Simulation summary

Q: What does r²SCAN give for HfNb5Au2 (P-4m2)?
A: The electronic density of states near the Fermi level (within about 0.4 eV) is 0.984 states/eV per atom, the highest zone-center phonon frequency of the computed cell is 248.4 cm^-1 and the E_mix (ref. Nb3Au and Hf3Au, both Pm-3n) is -17.02 meV/atom.

Q: What does LDA give for AuPdSn (Imm2, orthorhombic) (remark: doubtful: it relaxed to a cell whose proportions differ from the given one's by over 8%)?
A: The electronic density of states near the Fermi level (within about 0.4 eV) is 0.368 states/eV per atom.

Q: What does PBEsol give for Si3C (P3m1, trigonal) (under an applied pressure of 3 GPa) (remark: doubtful: the cell's symmetry or starting geometry may have kept it from a lower structure)?
A: The electronic density of states near the Fermi level (within about 0.4 eV) is 0.269 states/eV per atom.

Task: estimate the r²SCAN result for LaZr3Al8 (P3m1, trigonal).
Answer: electronic density of states near the Fermi level (within about 0.4 eV) 0.386 states/eV per atom

Q: What does LDA (VWN) give for Fe3N2 (I4/mmm) (remark: not the ground state)?
A: The electronic density of states near the Fermi level (within about 0.4 eV) is 1.257 states/eV per atom and the maximum site-projected spin moment is 2.274 Bohr magnetons.

Task: estimate the PBEsol result for MnFeAs4 (P2/m, monoclinic).
Answer: electronic density of states near the Fermi level (within about 0.4 eV) 0.474 states/eV per atom, spin polarisation in the vicinity of the Fermi level -46.46 % and maximum site-projected spin moment 1.103 Bohr magnetons

Q: What does HISS give for WReTeSe3 (Pmn2_1, orthorhombic)?
A: The electronic density of states near the Fermi level (within about 0.4 eV) is 0.307 states/eV per atom.

Q: What does HSE06 give for FeIr3Rh (Cm, monoclinic) (remark: not the ground state)?
A: The electronic density of states near the Fermi level (within about 0.4 eV) is 0.530 states/eV per atom, the spin polarisation in the vicinity of the Fermi level is 1.91 %, the maximum site-projected spin moment is 3.654 Bohr magnetons and the E_mix (ref. FeIr4 and FeRh4, both I4/m) is -7.281 meV/atom.